PBE gives a sheet of ZnCl2 (remark: without LO-TO splitting) an ω_max(Γ) of 268 cm^-1.
PBE+D3(BJ) gives GeSSe [P3m1, No. 156] (remark: without LO-TO splitting) an ω_max(Γ) of 350 cm^-1.
PET-OMat-S (machine-learned potential) predicts that HfZrTi2Cr8 [P3m1, No. 156] (remark: without LO-TO splitting) has an ω_max(Γ) of 362 cm^-1.
PBEsol predicts that titanium dioxide [Fm-3m, No. 225] (on the lattice of ZrO2) (remark: without LO-TO splitting) has an ω_max(Γ) of 445 cm^-1. Experimentally, unstrained TiO2 (rutile, P42/mnm) has a highest zone-centre phonon of 826 cm⁻¹ (Raman-active B2g mode).
MACE-MPA-0 (machine-learned potential) predicts that CSi9 [R3m, No. 160] (remark: without LO-TO splitting) has an ω_max(Γ) of 627 cm^-1.
PBEsol gives FeSeS [Pmn21, No. 31] (+2.4% biaxial strain in the (100) plane) (remark: without LO-TO splitting) an ω_max(Γ) of 380 cm^-1.
PET-MAD-S 1.6 (machine-learned potential) gives Mg2HgSeTe2 [I-4m2, No. 119] (remark: without LO-TO splitting) an ω_max(Γ) of 289 cm^-1.
r2SCAN predicts that L12 TiPt3 [Pm-3m, No. 221] (remark: without LO-TO splitting) has an ω_max(Γ) of 172 cm^-1.